[HSE06 hybrid DFT] monoclinic HfO2, lutetium–titanium complex (Lu(Hf)–Ti(Hf)), charge +1, spin 1, about C1 symmetry, nucleus: Hf with 7 O at 2.03 to 2.21 Å, 4.46 Å from the atom with the most spin: spin density integrated over the atom's Voronoi cell = -0.015 electrons, N_s↑ − N_s↓ in the atom's PAW sphere = -0.001 electrons, p-orbital spin population in the atom's PAW sphere = -0.001 electrons, d-orbital spin population in the atom's PAW sphere = -0.015 electrons
[PBEsol on r2SCAN geometries] ScAl in Pm-3m, gallium substituting for aluminum (Ga(Al)) (remark: not checked against measurements): Ga impurity formation energy, referenced to bulk Ga and bulk Al = -0.30 eV